Computed values

According to r2SCAN, an ordered alloy formed by replacing 1 out of every 8 P atoms with Si in InP (F-43m) (electrically neutral F-43m cell of In8P7Si, shear loading along [11-2] on (111), fully relaxed apart from the imposed shear) has a strain perpendicular to the slip plane at a shear strain of 21% of -0.8 %, a strain perpendicular to the slip plane at a shear strain of 24.5% of -1.0 %, a strain perpendicular to the slip plane at a shear strain of 28% of -1.3 %, a strain perpendicular to the slip plane at a shear strain of 31.5% of -1.6 %, a strain perpendicular to the slip plane at a shear strain of 35% of -2.0 % and a strain perpendicular to the slip plane at a shear strain of 38.5% of -2.3 %.

At the r2SCAN level, BAs (F-43m) (in biaxial tension in (110), equal strains in the plane, free along its normal) shows an εzz at εxx = εyy = 0.8% of -0.2 %, an εzz at εxx = εyy = 2% of -0.5 %, an εzz at εxx = εyy = 4% of -0.8 %, an εzz at εxx = εyy = 6% of -1.0 %, an εzz at εxx = εyy = 8% of -1.2 % and an εzz at εxx = εyy = 10% of -1.3 %.

According to r2SCAN, Ni3Si (Pm-3m) (L12 structure, in shear on (111) along [11-2], other stresses relaxed) (remark: past the first instability in r2SCAN) has a strain perpendicular to the slip plane at a shear strain of 21% of 2.1 %.